Calculated properties

zinc blende cadmium telluride, Fe-for-Cd substitution, substituted fraction x = 1/16 by SCAN → net spin moment of the cell 4 μB, largest spin moment on one atom 3.396 μB
Co3 Mo1 Ni4 (space group I4/mmm, No. 139), (100) surface, film thickness 8.7 Å by r²SCAN → density of states within about 0.2 eV of the Fermi level 0.921 states/eV per atom, spin polarisation near the Fermi level -24.38 %, largest spin moment on one atom 2.163 μB
In8 S3 Se2 Te3 (space group Cm, No. 8), neutral Se vacancy (site 1 of 2), vs. pure elements, 48 atoms/cell by PET-OMat-S (machine-learned potential) → formation energy 1.13 eV
Al1 Ni2 P1 (space group P21/c, No. 14) by r²SCAN → formation energy -0.57 eV/atom
Cr1 Mn1 Ta2 V2 (space group P4mm, No. 99) by r²SCAN → density 11.25 g/cm³, mean distance to the nearest neighbour 2.560 Å, mean distance from V to its 14 nearest neighbours 2.808 Å, mean distance from Ta to its 14 nearest neighbours 2.828 Å
Ca1 O5 Pb2 (space group P-1, No. 2) by M08-HX → calculated band gap 4.38 eV
CrRuIrGa (space group F-43m) by PBEsol+SOC (remark: not the ground state) → density of states within about 0.2 eV of the Fermi level 0.430 states/eV per atom, largest spin moment on one atom 2.133 μB, largest orbital moment on one atom, in size 0.036 μB
Ca4Pd2N (space group I4/mmm), neutral N interstitial, 35-atom cell by LDA → density of states within about 0.4 eV of the Fermi level 0.346 states/eV per atom
Os3 Ru1 Si2 Ti2 (space group Pn-3m, No. 224) by r²SCAN → volume 13.5 Å³/atom
Ga6 Ti1 (space group P63/mmc, No. 194), Mg-for-Ti substitution, substituted fraction x = 1/6 by HSE06 (remark: doubtful) → substitution energy 1.93 eV
Ag1 Cl6 K1 Re1 (space group P312, No. 149) by HSE06 → volume 29.9 Å³/atom
B2 Co3 Sr1 (space group P6/mmm, No. 191), neutral Sr vacancy, vs. pure elements, 36 atoms/cell by r²SCAN → formation energy -0.34 eV
Sn9 Sr1 Y2 (space group P4/mmm, No. 123), neutral Sn vacancy (site 4 of 4), 24 atoms/cell by HSE06 → density of states within about 0.4 eV of the Fermi level 0.408 states/eV per atom
Ca3MgHg4As4 (space group P1) by PBEsol → mean distance from Mg to its 9 nearest neighbours 3.179 Å
Al1 B1 Mn1 (space group C2/m, No. 12) by PBEsol → bulk modulus 197 GPa
As4 In7 P3 (space group R3m, No. 160), neutral In vacancy (site 4 of 7), 42 atoms/cell by MS-PBEl → calculated gap between filled and empty levels 0.000 eV
Zr2MoFe3 (space group R-3m), Nb substituting for Zr, 1 in 12 by HSE06 (remark: doubtful: it includes the strain energy of another functional's geometry) → substitution energy 0.35 eV
C6 Mn23 (space group Fm-3m, No. 225), Ti-for-Mn substitution (12-fold site), substituted fraction x = 1/23 by r²SCAN (remark: doubtful) → lattice constant a 10.54 Å, mean distance from the doped site to its 12 nearest neighbours 2.523 Å, change in volume per atom 0.856 %
F6 K3 La1 (space group C2/m, No. 12), (010) surface, film thickness 13.3 Å by HSE06 → ionization energy 8.67 eV
Hg1 Se1 Te1 Zn1 (space group P3m1, No. 156), neutral Te interstitial, vs. pure elements, 32 atoms/cell by r2SCAN+SOC → formation energy 3.27 eV
MgI2 (space group P3m1), sheet, 1 layer by optB86b-vdW → mean electron effective mass 0.40 m_e
As2 Rh1 Si3 (space group P1, No. 1), Fe-for-Rh substitution (site 2 of 2), substituted fraction x = 1/6 by r²SCAN → substitution energy 2.14 eV
InGaSSe (space group C2/m), Pb substituting for Ga, 1 in 6 by PET-OMat-S (machine-learned potential) (remark: doubtful: it includes the strain energy of another functional's geometry) → substitution energy 0.89 eV
Ni8 Sb1 (space group I4/mmm, No. 139), (101) surface, film thickness 12.9 Å by PBEsol → density of states within about 0.2 eV of the Fermi level 1.513 states/eV per atom, spin polarisation near the Fermi level -50.12 %, largest spin moment on one atom 0.434 μB